Calculated properties

ordered Mg0.75Cd0.25Te (P-43m), interstitial hydrogen, alloy with an ordered atomic arrangement; r2SCAN+rVV10; Bader charge of the H atom in charge state +1: -0.22 e; Bader charge of the H atom in charge state -1: -0.87 e